Calculated properties

Formula	Space group	Case	Theory	Result
YAgS2 (yttrium silver sulfide)	C2	(100) facet, 13.3 Å thin film	PET-OMAD-S+D3(BJ) (machine-learned potential)	surface energy 0.96 J/m2
CaCu2Zn3 intermetallic	P6/mmm	V_Cu⁰, 36-atom supercell, elemental reference states	r²SCAN	formation energy 0.77 eV